{"formula": "cubic F6Fr2RbSc", "sg": "No. 225", "xc": "r2SCAN", "calculated band gap [eV]": 7.2}